Simulation summary

compound, space group, method, unit cell dimension a [Å], b-axis length [Å], cell length c [Å], crystallographic density D_x [g/cc], mean nearest-neighbour (NN) spacing [Å], angle β between the conventional lattice vectors a and c [degrees]
CsKI2O6, Pm, HSE06, 4.580, 6.490, 6.580, 4.432, 2.051, 91.55